| Compound | Symmetry | Theory | Result |
|---|---|---|---|
| C3H3N7O3 | P-1 | r²SCAN+rVV10 | average atomic basin volume of carbon from Bader analysis 6.5 Å³; average atomic basin volume of hydrogen from Bader analysis 4.6 Å³; average atomic basin volume of oxygen from Bader analysis 14.8 Å³; average atomic basin volume of nitrogen from Bader analysis 12.6 Å³ |
| ScRu2Ge2 | I4/mmm | DFT (r2SCAN) | average atomic basin volume of scandium from Bader analysis 12.2 Å³; average atomic basin volume of ruthenium from Bader analysis 19.4 Å³; average atomic basin volume of germanium from Bader analysis 16.6 Å³ |
| TaIr5Ga4 | P4/mmm | DFT (r2SCAN) | average atomic basin volume of tantalum from Bader analysis 13.0 Å³; average atomic basin volume of iridium from Bader analysis 18.1 Å³; average atomic basin volume of gallium from Bader analysis 9.7 Å³ |
| PbS2 | I4/mcm | DFT (r2SCAN) | average atomic basin volume of lead from Bader analysis 23.6 Å³; average atomic basin volume of sulfur from Bader analysis 23.9 Å³ |
| TaFe6Al5 | P2/m | DFT (r2SCAN) | average atomic basin volume of tantalum from Bader analysis 14.2 Å³; average atomic basin volume of iron from Bader analysis 17.1 Å³; average atomic basin volume of aluminum from Bader analysis 6.9 Å³ |
| V5Mo2Al | I4/mmm | DFT (r2SCAN) | average atomic basin volume of vanadium from Bader analysis 12.0 Å³; average atomic basin volume of molybdenum from Bader analysis 18.9 Å³; average atomic basin volume of aluminum from Bader analysis 13.9 Å³ |
| Sc6GaP2 | Immm | DFT (r2SCAN) | average atomic basin volume of scandium from Bader analysis 15.4 Å³; average atomic basin volume of gallium from Bader analysis 33.2 Å³; average atomic basin volume of phosphorus from Bader analysis 26.2 Å³ |
| BaNiRuO6 | C2 | r²SCAN+U | average atomic basin volume of barium from Bader analysis 25.1 Å³; average atomic basin volume of nickel from Bader analysis 7.4 Å³; average atomic basin volume of ruthenium from Bader analysis 9.2 Å³; average atomic basin volume of oxygen from Bader analysis 14.3 Å³ |
| CoSbS | Pca21 | DFT (r2SCAN) | average atomic basin volume of cobalt from Bader analysis 11.5 Å³; average atomic basin volume of antimony from Bader analysis 20.1 Å³; average atomic basin volume of sulfur from Bader analysis 18.2 Å³ |
| PbCrSbO6 | P-31c | r²SCAN+U | average atomic basin volume of lead from Bader analysis 14.1 Å³; average atomic basin volume of chromium from Bader analysis 7.5 Å³; average atomic basin volume of antimony from Bader analysis 8.9 Å³; average atomic basin volume of oxygen from Bader analysis 12.6 Å³ |
| RhPtZn6 | Fmmm | DFT (r2SCAN) | average atomic basin volume of rhodium from Bader analysis 16.9 Å³; average atomic basin volume of platinum from Bader analysis 19.4 Å³; average atomic basin volume of zinc from Bader analysis 12.5 Å³ |
| Cs2Rb3KBr6 | C2/m | r²SCAN+rVV10 | average atomic basin volume of cesium from Bader analysis 39.8 Å³; average atomic basin volume of rubidium from Bader analysis 29.9 Å³; average atomic basin volume of potassium from Bader analysis 24.0 Å³; average atomic basin volume of bromine from Bader analysis 49.0 Å³ |
| C7H8S3 | P2_12_12_1 | r²SCAN+rVV10 | average atomic basin volume of carbon from Bader analysis 10.0 Å³; average atomic basin volume of hydrogen from Bader analysis 6.2 Å³; average atomic basin volume of sulfur from Bader analysis 25.6 Å³ |
| BaSrCdBiSb | Cmc2_1 | r²SCAN+rVV10 | average atomic basin volume of barium from Bader analysis 29.7 Å³; average atomic basin volume of strontium from Bader analysis 23.6 Å³; average atomic basin volume of cadmium from Bader analysis 26.6 Å³; average atomic basin volume of bismuth from Bader analysis 50.0 Å³; average atomic basin volume of antimony from Bader analysis 53.7 Å³ |
| Cr3B2 | P4/mbm | DFT (r2SCAN) | average atomic basin volume of chromium from Bader analysis 9.1 Å³; average atomic basin volume of boron from Bader analysis 8.6 Å³ |
| Sc2PdO | C2/m | DFT (r2SCAN) | average atomic basin volume of scandium from Bader analysis 11.5 Å³; average atomic basin volume of palladium from Bader analysis 30.4 Å³; average atomic basin volume of oxygen from Bader analysis 14.0 Å³ |
| Au4Bi | Imma | DFT (r2SCAN) | average atomic basin volume of gold from Bader analysis 19.9 Å³; average atomic basin volume of bismuth from Bader analysis 21.2 Å³ |
| K2Pu2HfSe6 | C2/m | r²SCAN+rVV10 | average atomic basin volume of potassium from Bader analysis 22.2 Å³; average atomic basin volume of plutonium from Bader analysis 21.5 Å³; average atomic basin volume of hafnium from Bader analysis 13.5 Å³; average atomic basin volume of selenium from Bader analysis 38.0 Å³ |
| C12H30Cl2N2NiO6 | P-1 | r²SCAN+rVV10 | average atomic basin volume of nitrogen from Bader analysis 8.4 Å³; average atomic basin volume of hydrogen from Bader analysis 5.2 Å³; average atomic basin volume of nickel from Bader analysis 8.9 Å³; average atomic basin volume of carbon from Bader analysis 7.3 Å³; average atomic basin volume of oxygen from Bader analysis 14.1 Å³; average atomic basin volume of chlorine from Bader analysis 33.4 Å³ |
| Sr2GeSbTe5 | Cmc2_1 | r²SCAN+rVV10 | average atomic basin volume of strontium from Bader analysis 20.9 Å³; average atomic basin volume of germanium from Bader analysis 20.9 Å³; average atomic basin volume of antimony from Bader analysis 25.8 Å³; average atomic basin volume of tellurium from Bader analysis 42.1 Å³ |
| Ba2Ni2Al | C2/c | DFT (r2SCAN) | average atomic basin volume of barium from Bader analysis 29.4 Å³; average atomic basin volume of nickel from Bader analysis 26.8 Å³; average atomic basin volume of aluminum from Bader analysis 18.4 Å³ |
| Cu3Au3Al2 | Immm | DFT (r2SCAN) | average atomic basin volume of copper from Bader analysis 12.9 Å³; average atomic basin volume of gold from Bader analysis 21.8 Å³; average atomic basin volume of aluminum from Bader analysis 6.6 Å³ |
| In3CrO6 | P2_1/c | r²SCAN+U | average atomic basin volume of indium from Bader analysis 11.6 Å³; average atomic basin volume of chromium from Bader analysis 7.6 Å³; average atomic basin volume of oxygen from Bader analysis 12.0 Å³ |
| SrAgInF6 | P4_2nm | DFT (r2SCAN) | average atomic basin volume of silver from Bader analysis 21.2 Å³; average atomic basin volume of strontium from Bader analysis 17.7 Å³; average atomic basin volume of indium from Bader analysis 11.3 Å³; average atomic basin volume of fluorine from Bader analysis 17.0 Å³ |